Simulation summary

Task: estimate the r2SCAN+rVV10 result for an isolated slab with 6 metal-atom layers built from bulk P21/c Hf0.5Zr0.5O2 in the (100) orientation (layer-by-layer Hf/Zr alternation, 1 O per surface exchanged for F (2 F per O) in a 27 Å² cell) (remark: not checked against measurements).
Answer: interlayer spacing between cation layers 1 and 2 (numbered from the surface, averaged over both faces) 2.275 Å, interlayer spacing between cation layers 2 and 3 (numbered from the surface, averaged over both faces) 2.795 Å and interlayer spacing between cation layers 3 and 4 (numbered from the surface, averaged over both faces) 2.249 Å